1. O vacancy with added H and F near the interface of SiO2 on the polar faces of 4H-SiC, 0.9 Å into the amorphous SiO2 from interface 1, the Si face (0001) of 4H-SiC against SiO2: r²SCAN (remark: one site in one model; not checked against measurements) Eb relative to isolated H and F atoms (positive if bound), charge state q = +2 before and after binding 8.91 eV, Eb relative to isolated H and F atoms (positive if bound), charge state q = +1 before and after binding 7.35 eV, binding energy (positive if bound) relative to a free H atom and a free F atom (Fermi level at the VBM of 4H-SiC) 8.65 eV